DFT results

compound  symmetry  system  theory  remark  result
Cu₂CdGeSe₂S₂  C2, no. 5  -  DFT-r2SCAN  -  density 5.19 g/cm³; E_hull (compound itself excluded from the hull) 12 meV per atom; cohesive energy of the solid 3.43 eV atom⁻¹
vanadium monotelluride  P4/nmm, no. 129  -  Meep, on r2SCAN+rVV10 with the gap of HSE06  -  extinction ratio of the wire-grid polariser at a wavelength of 193 nm 16.4 dB; WGP transmission T (λ = 193 nm) 27 %
NdBiO₃  R3c, no. 161  -  DFT-r2SCAN  4f moments left out  net spin moment 0.00 Bohr magnetons per atom
AgTe2  Pa-3  -  DFT-r2SCAN  -  V/N 28.8 A^3/atom
CdZnTeSe  R3m, no. 160  (011̄5) surface plane  r2SCAN+rVV10  may be polar  surface formation energy 0.61 J/m^2
Zr₂Se₃S₃  Pm, no. 6  gap: own, wavelength: 589, thickness: 500  r2SCAN+rVV10 with independent particles and r2SCAN+rVV10's gap, where absorption reaches 1 per μm  by direct transitions alone, 0.51 eV above the indirect gap  photon energy at which the absorption coefficient reaches 1 μm⁻¹ 1.38 eV
HfZr₃C₂  P3̄m1, no. 164  -  DFT-r2SCAN  -  modulus of rigidity (G) 54 GPa; modulus of elasticity in tension 142 GPa
Cs6PbF8  R-3  -  PBE0  -  V/N 25.9 A^3/atom